Calculated properties

bare TiO2 anatase (101) surface, intact adsorbed SiHMe3, coverage 0.86 × 10¹⁴ cm⁻² | r²SCAN on r²SCAN+rVV10 geometries | adsorbate-induced VL shift vs. the surface before adsorption -0.61 eV
hydroxylated α-Al2O3 (0001) facet with bridge-bonded OH at a surface concentration of 15.3/nm², intact adsorbed Ru(EtCp)2, coverage 0.73 × 10¹⁴ cm⁻² | r²SCAN on r²SCAN+rVV10 geometries | adsorbate-induced VL shift vs. the surface before adsorption 0.03 eV
a-SiO2 functionalized with OH at 4.1 groups/nm², adsorbed product of the step O-H* + O-GeF3* → (O)2GeF2* + HF (earlier: GeF4 binds at O-H and loses F as HF), coverage 0.69 × 10¹⁴ cm⁻² | r²SCAN on r²SCAN+rVV10 geometries (remark: one small patch, and a learned potential made the glass; the surface is metastable, as it has a lower form; the product may have lower forms) | adsorbate-induced VL shift vs. the surface before adsorption 0.26 eV
clean m-HfO2(-111), reacted TiI4 (split into I3Ti (on Hf and O) and I (on Hf)), coverage 0.76 × 10¹⁴ cm⁻² | r²SCAN on r²SCAN+rVV10 geometries (remark: other products may be lower) | adsorbate-induced VL shift vs. the surface before adsorption 0.73 eV
(0001) face of GaN with three quarters of its outermost gallium atoms bound to OH and the remainder to H2O, adsorbed product of the step O-H* + Si2Cl6 → O-Si(SiCl3)Cl2* + HCl (SiCl3 = trichlorosilyl), coverage 0.95 × 10¹⁴ cm⁻² | r²SCAN on r²SCAN+rVV10 geometries (remark: the slab has an unscreened polarization field; the surface is metastable, as it has a lower form; the product may have lower forms) | adsorbate-induced VL shift vs. the surface before adsorption 0.73 eV